DFT results

Br4Cs2Mg (I4/mmm, #139) / DFT-r2SCAN / bulk modulus K 17 GPa
BaGe2PdSi (I4mm, #107) / MACE-MPA-0 (machine-learned potential) / bulk modulus K 65 GPa
Cl3InK2 (Immm, #71) / DFT-PBEsol / bulk modulus K 20 GPa
CaHfO8V2 (I-4m2, #119) / PET-OMAD-S (machine-learned potential) / bulk modulus K 145 GPa
HgS3Zn2 (R3m, #160) / SevenNet-0 (machine-learned potential) / bulk modulus K 59 GPa
CsGaBiH (P3m1) / SevenNet-l3i5 (machine-learned potential) / bulk modulus K 10 GPa
AgCsF6Pb (P312, #149) / SevenNet-0 (machine-learned potential) / bulk modulus K 16 GPa
Fe2OsRuSn2Zr2 (P-42m, #111) / PET-OMat-S (machine-learned potential) / bulk modulus K 173 GPa
Cl8Ge3 (P21/c, #14) / rVV10 / bulk modulus K 20 GPa
AgMgSr (P4/nmm, #129) / DFT-PBEsol / bulk modulus K 34 GPa
Hf5MgN6 (C2/m, #12) / PET-OMAD-S (machine-learned potential) / bulk modulus K 231 GPa
AgAlSeTe (I212121, #24) / DFT-r2SCAN / bulk modulus K 52 GPa
ordered Sc3AsSe1.5S0.5 (C2, #5) / DFT-PBEsol / bulk modulus K 93 GPa
Cu2Y3 (Cmmm, #65) / MACE-MPA-0 (machine-learned potential) / bulk modulus K 48 GPa
ordered Mg0.2Hg0.8S0.2Te0.8 (I-4m2, #119) / PET-OMAD-S (machine-learned potential) / bulk modulus K 42 GPa
Mg3SSe2 (Cc, #9) / MACE-MPA-0 (machine-learned potential) / bulk modulus K 50 GPa
AuNiSn4 (P21/c, #14) / DFT-PBEsol / bulk modulus K 78 GPa
Ca6HfS3Se5 (Fmm2, #42) / DFT-r2SCAN / bulk modulus K 49 GPa
CFeLa2Zn (P4/mmm, #123) / HSEsol / bulk modulus K 99 GPa
ordered TiIn0.8Ga0.2 (P4/mmm, #123) / DFT-PBEsol / bulk modulus K 113 GPa
Te4Ti (P4/mcc, #124) / DFT-PBEsol / bulk modulus K 36 GPa
CCrN2Ti2 (I4mm, #107) / DFT-PBEsol (remark: not the ground state) / bulk modulus K 278 GPa
LaYBi (P4/nmm) / DFT-r2SCAN / bulk modulus K 55 GPa
Hf6P2Pt (P-62m, #189) / MACE-MPA-0 (machine-learned potential) / bulk modulus K 152 GPa
AgBaPdSr (C2, #5) / PET-OMat-S (machine-learned potential) / bulk modulus K 27 GPa
Al4Au2Ca2PdPt (Amm2, #38) / DFT-r2SCAN / bulk modulus K 91 GPa
LaPdGa (P-6m2) / DFT-HSE06 / bulk modulus K 76 GPa
Ag3AlGa2S6 (P31m, #157) / DFT-HSE06 / bulk modulus K 79 GPa
Nb6PtW (I4/mmm, #139) / PET-OMAD-S (machine-learned potential) / bulk modulus K 182 GPa
Hf2ZnSi (P21/m) / PET-MAD-S 1.6 (machine-learned potential) / bulk modulus K 126 GPa
CMo2NTa2 (P-3m1, #164) / MACE-MPA-0 (machine-learned potential) / bulk modulus K 280 GPa
Co2AsTe2 (P63/mmc) / rVV10 / bulk modulus K 61 GPa